[PBE0-D3(BJ)//ωB97X-D3(BJ)] gaseous MnH(CO), name: carbonylhydridomanganese (remark: not checked against measurements): vertical ionization energy = 7.46 eV, adiabatic ionization energy = 6.89 eV, vertical electron affinity = 0.54 eV, adiabatic electron affinity = 0.59 eV, anion vertical detachment energy = 0.61 eV
[CCSD(T)//ωB97X-D3(BJ)] gaseous SiMe3, name: trimethylsilyl radical (remark: not checked against measurements): vertical ionization energy = 7.30 eV, adiabatic ionization energy = 6.26 eV, vertical electron affinity = 0.35 eV, anion vertical detachment energy = 1.43 eV
[B2GP-PLYP-D3(BJ)//ωB97X-D3(BJ)] gaseous WF3(NH2), name: amidotrifluorotungsten (remark: not checked against measurements; spin-contaminated): vertical ionization energy = 9.12 eV
[PBE0-D3(BJ)//ωB97X-D3(BJ)] gaseous InMe(OSiH3), name: methyl(siloxo)indium (remark: not checked against measurements): vertical ionization energy = 7.83 eV, adiabatic ionization energy = 6.74 eV, vertical electron affinity = 1.53 eV, adiabatic electron affinity = 1.94 eV, anion vertical detachment energy = 2.25 eV